1. InSnBi intermetallic (#62): r2SCAN+rVV10, for the best-conducting or the mean polarisation lowest plasmon energy for the most conductive or the average polarisation 12.59 eV
2. alpha-CoV2O6 (#12): r2SCAN+U theoretical density 4.24 g cm⁻³, ΔE vs. competing phases -4 meV/atom
3. Y2Mo3Ge4 (Pnma): r²SCAN V/N 17.7 Å³/atom
4. GaSbO4 (#65): r²SCAN formation energy per atom -1.79 eV per atom
5. ScVNi2Sn2 intermetallic (#160): AMSET without the carriers' screening of phonons (r2SCAN's bands fitted to HSE06's, with spin-orbit coupling) relative contribution of polar optical phonons to hole scattering in the pure crystal at 600 K 84 %, p-type power factor anisotropy at 600 K (AMSET, best-axis peak over worst-axis value at the same doping) 3.3, doping-optimised p-type AMSET power factor along the most favourable axis at 600 K 83.4 μW/(cm K²), hole conductivity σ_p from AMSET (10¹⁹ holes/cm³, 600 K) 32 S/cm, μ_p from AMSET at 600 K and 10¹⁹ holes/cm³ 19 cm2/V·s
6. La3AsO7 (#63): HSE formation energy per atom -2.86 eV per atom
7. SrLaGa3 intermetallic (#63): r2SCAN+rVV10 formation energy per atom -0.69 eV per atom
8. Cu2ZnSiTe2S2 (#5): PBEsol, with the gap widened to HSE06's high-frequency dielectric constant with the band gap corrected to the HSE06 value 8.1, static relative permittivity ε_r with the bandgap opened to match HSE06 10.7
9. barium strontium antimonide (Ba2SrSb2) (#14): r2SCAN+rVV10 net magnetization 0.00 μ_B/atom
10. CaGa2Sb2O7 (#155), (0001) face: r²SCAN surface energy σ 0.74 J m⁻²
11. Cu3AsSe2S2 (#31): r²SCAN modulus of rigidity 33 GPa, E 86 GPa
12. Na13Cd3 intermetallic (#38): r2SCAN+rVV10 theoretical density 2.10 g cm⁻³, ΔE vs. competing phases 37 meV/atom, atomisation energy per atom 1.17 eV per atom, DOS at the Fermi level 0.42 per eV per atom
13. AlSb3O6 (Cmc21): r2SCANh net magnetization 0.00 μ_B/atom
14. Sc5Zr5Ga6 (Amm2): PBEsol, harmonic minimum PBEsol ω_opt at Γ (< 0 if imaginary) -26 cm^-1, GGA-PBEsol frequency of the top Gamma-point phonon excluding the LO shift 295 cm^-1, lowest phonon frequency at cell-doubling q-points (PBEsol, negative if imaginary) -20 cm^-1, most negative phonon frequency (PBEsol, 0 if no imaginary modes) -26 cm^-1, highest phonon frequency calculated with PBEsol 297 cm^-1
15. praseodymium rhodium hydride (PrRh2H7) (#65): Meep, on r2SCAN wire-grid polarizer extinction ratio at 365 nm 17.2 dB, WGP transmittance at 365 nm 66 %
16. YScO2(O2) (Cm): HSE theoretical direct gap E_g^dir 5.60 eV
17. MgZr3Zn4 intermetallic (#139), (114) face: r²SCAN surface energy σ 1.63 J m⁻²
18. titanium gallium germanide (TiGaGe) (#63), (111) face: r²SCAN surface energy σ 1.39 J m⁻²
19. plutonium aluminum silicide (Pu2AlSi2) (#71): Meep, on r2SCAN wire-grid polarizer extinction ratio at 248 nm 31.4 dB, WGP transmittance at 248 nm 46 %
20. Ti5ZnGa3 intermetallic (#193), (10-10) face: r²SCAN surface energy σ 1.82 J m⁻²
21. Hf3CS3 (#160): r²SCAN V/N 18.0 Å³/atom
22. DyTh3Pd12 intermetallic (#123): r2SCAN, for the best-conducting or the mean polarisation lowest plasmon energy for the most conductive or the average polarisation 0.69 eV
23. Mg7Ga intermetallic (#123): r2SCAN+rVV10 formation energy per atom -0.01 eV per atom
24. lithium magnesium gallium selenide (LiMg2GaSe4) (#31), temperature: 300: r2SCAN+rVV10 maximum directional lattice thermal conductivity at 300 K from the Boltzmann transport equation with r2SCAN 8.06 W/(m·K), Tr(κ_L)/3 of the isotopically pure material at 300 K (BTE, r2SCAN functional) 7.52 W/(m·K), Γ_4ph/Γ_total of heat-carrying phonons at 300 K (r2SCAN, BTE) 12.9 %, phonon MFP at 50% of cumulative κ_L at 300 K from the Boltzmann transport equation with r2SCAN 99.4 nm, aa component of the lattice thermal conductivity tensor at 300 K (BTE with r2SCAN force constants) 6.49 W/(m·K), κ_ph(300 K) parallel to b from the Peierls–Boltzmann equation at the r²SCAN level 7.21 W/(m·K)